When NbLi5O4 (P63/mmc) is calculated with DFT (r2SCAN), the V/N is 9.5 A^3/atom.
When GaCu3Mn6 (P4mm) is calculated with DFT (r2SCAN), the formation energy from the elements is -0.11 eV/atom.
We ran DFT (r2SCAN) on monoclinic Cu2SiS3 and found that its G-modulus is 39 GPa and its E is 103 GPa.
We ran DFT (r2SCAN) on Ti11CrGa6 (P-62m) and found that its net magnetization is 0.28 μB per atom.
We ran DFT (r2SCAN) on the (111) anti-bixbyite Be3P2 surface and found that its ionisation energy is 4.88 eV.
When MnGaB (Cmcm) is calculated with DFT (r2SCAN), the V/N is 10.9 A^3/atom.
When CuBa5C2O2 (Cmcm) is calculated with DFT (r2SCAN), the V/N is 30.6 A^3/atom.
When NiAg4Te4 (P-1) is calculated with r2SCAN+rVV10 (remark: the magnetic order is undecided), the net magnetization is 0.03 μB per atom.
When SnFe3Si (P4/nmm) is calculated with DFT (r2SCAN) (remark: the magnetic order is undecided), the net magnetization is 0.00 μB per atom.
We ran DFT (r2SCAN) on Zr2Hf6C (P21/m) and found that its net magnetization is 0.00 μB per atom.
We ran hybrid DFT (HSE06) on YLaH4 (R-3m) and found that its calculated band gap Eg is 0.00 eV.
When Ni2Fe (Cmcm) is calculated with r2SCAN with spin-orbit coupling in second variation, the orbital magnetic moment of the most magnetic atom (r2SCAN) is 0.053 μB.
When Ca3AsP (R3c) (element: P) is calculated with DFT-PBEsol (remark: with PBEsol standing in), the maximum ³¹P shielding span is 120 ppm.
We ran hybrid DFT (HSE06) on NiAs-type BeSe and found that its calculated band gap Eg is 1.07 eV. In the lab, BeSe (F-43m) shows a band gap of 4.0 eV.
We ran r2SCAN+rVV10 on HfS2 (P63mc) and found that its formation energy from the elements is -1.80 eV/atom.
When RuSiO4 (I41md) is calculated with DFT (r2SCAN), the largest atomic magnetic moment is 0.94 μB, the saturation magnetisation μ_0M_s is 0.00 T and the FM stabilisation energy against the most favourable competing order is -173 meV per magnetic atom.
We ran r2SCAN+U on W2Fe2O9 (R-3c) and found that its calculated band gap Eg is 2.11 eV.
When HfZnSi2 (P4/nmm) is calculated with DFT (r2SCAN), the net magnetization is 0.00 μB per atom.
We ran r2SCAN+U on Mo2Fe2ZnO10 (P3m1) and found that its V/N is 13.3 A^3/atom.
When CuPtLi2 (F-43m) is calculated with DFT (r2SCAN), the formation energy from the elements is -0.38 eV/atom.
We ran DFT (r2SCAN) on the (20-23) surface of WCo3 (P-6m2) and found that its specific surface energy is 2.20 J m⁻².
We ran hybrid DFT (HSE06) on Ba2LaTaO6 (C2/m) and found that its calculated Eg^dir is 5.20 eV and its calculated band gap including spin-orbit coupling is 5.08 eV.
When RuCu2O3 (C2/m) is calculated with DFT (r2SCAN), the density ρ is 6.78 g/cm³, the signed distance to the hull of all other phases (positive above) is 92 meV atom⁻¹, the crystal binding energy relative to isolated atoms is 4.53 eV/atom and the electronic DOS g(EF) is 0.19 per eV per atom.
We ran r2SCAN+U on the (120) VMgSiO4 surface (Imma) and found that its specific surface energy is 1.50 J m⁻².